NbTaK2O6 (Imm2) by DFT (PBEsol) -> mean electronic dielectric constant ε∞ 5.588, directionally averaged long-wavelength refractive index 2.364 [measured: KTa0.5Nb0.5O3 (alloy): refractive index 2.275 (film, at 488 nm)]
In2SrO4 (Cmcm) by r2SCAN meta-GGA -> mean electronic dielectric constant ε∞ 4.299, directionally averaged long-wavelength refractive index 2.073
TlCsTeSe4 (Cm) by DFT (PBEsol) (remark: doubtful) -> mean electronic dielectric constant ε∞ 12.03, directionally averaged long-wavelength refractive index 3.469
AuLiS (Cmme) by DFT (PBEsol) -> mean electronic dielectric constant ε∞ 6.887, directionally averaged long-wavelength refractive index 2.624